formula	symmetry	system	functional	calculated bandgap energy [eV]
NbMoPt6	P4/mmm, #123	(001) in-plane biaxial strain of -0.5%	LDA (VWN)	0.00
Cu2Bi	P6_3/mmc, #194	in the Cu2In lattice	PBEsol	0.00